{"compound": "TiAu2", "space_group": "I4/mmm", "system": "(110) biaxial strain, ε = +1.5%", "method": "PBEsol", "net magnetization [Bohr magnetons per atom]": 0.11}
{"compound": "Rh5PtNi4", "space_group": "P3m1", "system": "[0001] axis strained uniaxially by -2.4%", "method": "PBEsol", "net magnetization [Bohr magnetons per atom]": 0.34}
{"compound": "Bi2RuFeO6", "space_group": "P4/mmm", "method": "optB86b-vdW+U+SOC", "net magnetization [Bohr magnetons per atom]": 0.61}
{"compound": "TaVTi2Se8", "space_group": "P-1", "system": "keeping the TaVSn2Se8 lattice", "method": "HISS", "net magnetization [Bohr magnetons per atom]": 0.17}
{"compound": "NpPt", "space_group": "Cmcm", "method": "r2SCAN", "net magnetization [Bohr magnetons per atom]": 2.06}
{"compound": "FeCo2B", "space_group": "Pnma", "method": "TASK", "remark": "doubtful: the run may have ended in a false, metastable or unconverged electronic or spin state", "net magnetization [Bohr magnetons per atom]": 1.41}
{"compound": "Co4AuGa5", "space_group": "P4/mmm", "method": "PBEsol", "net magnetization [Bohr magnetons per atom]": 0.00}
{"compound": "ZnMoF6", "space_group": "R-3", "method": "MS-B86bl", "net magnetization [Bohr magnetons per atom]": 0.25}